Simulation summary

Q: What does r²SCAN+rVV10 give for the reaction N-H* + InEt3 → N-InEt2* + C2H6 (first ligand exchange) on β-Si<sub>3</sub>N<sub>4</sub>(0001) slab with 6.0 NH<sub>2</sub> and 6.0 NH surface sites per nm² (1.50 nm² surface cell)?
A: The length of the new indium–nitrogen bond in the reaction product is 2.05 Å.